Compound & Space group & Method & Remark & Result \\
\hline
ordered Zn$_{0.5}$Cd$_{0.5}$O & P4/mmm, No. 123 & DFT (r2SCAN) & - & polycrystalline shear modulus in the Voigt-Reuss-Hill approximation 60.39 GPa; isotropic Young's modulus in the Voigt–Reuss–Hill (VRH) scheme 161.5 GPa; mixing energy relative to CdO and ZnO in the Fm-3m structure 116.7 meV/atom; ν (Hill average) 0.337; polycrystalline P-wave velocity 5.712 km s⁻¹; polycrystalline shear wave velocity 2.832 km s⁻¹ \\
ordered SnSi$_{0.5}$Ge$_{1.5}$N$_{4}$ & Pm, No. 6 & PET-OMAD-S (machine-learned potential) & - & polycrystalline shear modulus in the Voigt-Reuss-Hill approximation 63.11 GPa; isotropic Young's modulus in the Voigt–Reuss–Hill (VRH) scheme 167.1 GPa; highest zone-center phonon frequency of the computed cell 922.4 cm^-1; mixing energy relative to Si$_{3}$Ge$_{3}$N$_{8}$ and Sn$_{3}$Ge$_{3}$N$_{8}$ in the Pm structure 12.47 meV/atom \\
Ge$_{3}$Si$_{2}$Sn & Cm, No. 8 & DFT (PBEsol) & - & polycrystalline shear modulus in the Voigt-Reuss-Hill approximation 46.58 GPa; isotropic Young's modulus in the Voigt–Reuss–Hill (VRH) scheme 114.6 GPa; ν (Hill average) 0.230; Vickers hardness H$_{V}$ from an empirical formula 7.034 GPa; polycrystalline P-wave velocity 5.364 km s⁻¹; polycrystalline shear wave velocity 3.177 km s⁻¹ \\
Al$_{2}$CoCu & Pmn2$_{1}$, No. 31 & EAM (force field) & doubtful: it relaxed to a cell whose proportions differ from the given one's by over 8% & polycrystalline shear modulus in the Voigt-Reuss-Hill approximation 23.79 GPa; isotropic Young's modulus in the Voigt–Reuss–Hill (VRH) scheme 63.88 GPa \\
Al$_{4}$CuPt & R-3m, No. 166 & PET-MAD-S 1.6 (machine-learned potential) & - & polycrystalline shear modulus in the Voigt-Reuss-Hill approximation 48.06 GPa; isotropic Young's modulus in the Voigt–Reuss–Hill (VRH) scheme 125.5 GPa; c$_{11}$ 168.5 GPa; c$_{12}$ 76.67 GPa; c$_{13}$ 71.21 GPa; c$_{33}$ 192.6 GPa \\
BaCdNa$_{2}$Sb$_{2}$ & Pmc2$_{1}$, No. 26 & DFT (r2SCAN) & - & polycrystalline shear modulus in the Voigt-Reuss-Hill approximation 14.33 GPa; isotropic Young's modulus in the Voigt–Reuss–Hill (VRH) scheme 36.99 GPa; highest zone-center phonon frequency of the computed cell 184.0 cm^-1; ν (Hill average) 0.290; polycrystalline P-wave velocity 3.197 km s⁻¹; polycrystalline shear wave velocity 1.738 km s⁻¹ \\
Hg$_{2}$MgTe$_{3}$ & I-4m2, No. 119 & SevenNet-l3i5 (machine-learned potential) & - & polycrystalline shear modulus in the Voigt-Reuss-Hill approximation 11.84 GPa; isotropic Young's modulus in the Voigt–Reuss–Hill (VRH) scheme 31.83 GPa; c$_{11}$ 53.65 GPa; c$_{12}$ 19.33 GPa; c$_{13}$ 29.45 GPa; c$_{33}$ 42.36 GPa \\
AuSbTe$_{2}$ & R3m, No. 160 & MACE-MPA-0 (machine-learned potential) & - & polycrystalline shear modulus in the Voigt-Reuss-Hill approximation 12.51 GPa; isotropic Young's modulus in the Voigt–Reuss–Hill (VRH) scheme 31.82 GPa; c$_{11}$ 55.77 GPa; c$_{12}$ 18.57 GPa; c$_{13}$ 12.86 GPa; c$_{33}$ 25.78 GPa \\